We ran rSCAN on RbScGaF7 (space group Amm2, no. 38) (remark: doubtful) and found that its directionally averaged hole effective mass (harmonic mean) is 8.626 m0.